Simulation summary

Compound  Symmetry  Case  Theory  Remark  Result
orthorhombic Zn2SnGeN4  #31  -  DFT-HSE06  -  κ_ph at 300 K along the most thermally conductive direction, from the BTE at the HSE06 level 50.05 W/m·K; increase in lattice thermal conductivity on isotopic purification at 300 K (HSE06) 7.8 %
trigonal Dy2O2(CN2)  #164  -  DFT-HSE06  -  κ_ph at 300 K along the most thermally conductive direction, from the BTE at the HSE06 level 9.76 W/m·K
tetragonal magnesium zinc beryllium oxide MgZn2BeO4  #121  -  DFT-HSE06  -  κ_ph at 300 K along the most thermally conductive direction, from the BTE at the HSE06 level 31.28 W/m·K
rhombohedral MgCN2  #166  -  DFT-HSE06  -  κ_ph at 300 K along the most thermally conductive direction, from the BTE at the HSE06 level 25.84 W/m·K; increase in lattice thermal conductivity on isotopic purification at 300 K (HSE06) 3.24 %
HfF4  P42/m  -  DFT-HSE06  -  κ_ph at 300 K along the most thermally conductive direction, from the BTE at the HSE06 level 7.41 W/m·K
hexagonal Al5C3N  #194  -  DFT-HSE06  -  κ_ph at 300 K along the most thermally conductive direction, from the BTE at the HSE06 level 17.89 W/m·K
tetragonal sodium cadmium tin sulfide Na2CdSnS4  #82  -  DFT-HSE06  -  κ_ph at 300 K along the most thermally conductive direction, from the BTE at the HSE06 level 2.52 W/m·K; increase in lattice thermal conductivity on isotopic purification at 300 K (HSE06) 0.53 %
orthorhombic magnesium zinc sulfide MgZnS2  #33  temperature: 300, grain: 20  DFT-HSE06  -  κ_ph at 300 K along the most thermally conductive direction, from the BTE at the HSE06 level 13.25 W/m·K; orientation-averaged phonon thermal conductivity at 300 K excluding phonon-isotope scattering (BTE with the HSE06 hybrid functional) 13.12 W/m·K; four-phonon scattering rate normalized to the total rate for heat-carrying phonons at 300 K (BTE at the HSE06 level) 8.2 %; HSE06 BTE mean free path Λ_50 at 50% thermal conductivity accumulation at 300 K 171.5 nm; κ_L along a at 300 K (HSE06, BTE) 12.10 W/m·K; HSE06 phonon thermal conductivity in the b direction at 300 K from Boltzmann transport theory 12.70 W/m·K
tetragonal lithium nickel iron oxide Li3NiFe4O8  #115  temperature: 300  DFT-HSE06  without scattering by spins, k-mesh untested  κ_ph at 300 K along the most thermally conductive direction, from the BTE at the HSE06 level 5.22 W/m·K; orientation-averaged phonon thermal conductivity at 300 K excluding phonon-isotope scattering (BTE with the HSE06 hybrid functional) 4.81 W/m·K; κ_L along a at 300 K (HSE06, BTE) 4.94 W/m·K; HSE06 phonon thermal conductivity in the b direction at 300 K from Boltzmann transport theory 5.22 W/m·K; component of the lattice thermal conductivity tensor along c at 300 K (DFT-HSE06, BTE) 4.24 W/m·K
orthorhombic zinc tantalum nitride Zn2TaN3  #36  -  DFT-HSE06  -  κ_ph at 300 K along the most thermally conductive direction, from the BTE at the HSE06 level 24.10 W/m·K; ratio of polycrystalline to single-crystal lattice thermal conductivity for 50 nm grains at 300 K in HSE06 37 %
trigonal strontium magnesium antimonide SrMg2Sb2  #164  -  DFT-HSE06  -  κ_ph at 300 K along the most thermally conductive direction, from the BTE at the HSE06 level 7.08 W/m·K
rhombohedral indium aluminum arsenide InAlAs2  #160  -  DFT-HSE06  -  κ_ph at 300 K along the most thermally conductive direction, from the BTE at the HSE06 level 28.70 W/m·K